Computed values

HgTl2PbBr4 (space group C2/m, No. 12) by DFT-r2SCAN => average bond length from Tl to its 8 closest atoms 3.408 angstrom